Calculated properties

Crystal & Symmetry & Method & Result \\
\hline
In$_{4}$GaBAs$_{6}$ & No. 8 & r²SCAN & volume 24.8 Å³/atom \\
Na$_{2}$SnCSiO$_{7}$ & No. 11 & r²SCAN & mean electron mass 0.59 m_e \\